{"formula": "VAl2O4", "sg": "P4_122, tetragonal", "xc": "the spin-polarised Bethe-Salpeter equation (on G0W0's levels from HSE06)", "energy of the lowest d-d exciton by the Bethe-Salpeter equation [eV]": 1.52}
{"formula": "monoclinic V2O3", "xc": "the spin-polarised Bethe-Salpeter equation (on G0W0's levels from HSE06)", "energy of the lowest d-d exciton by the Bethe-Salpeter equation [eV]": 0.18}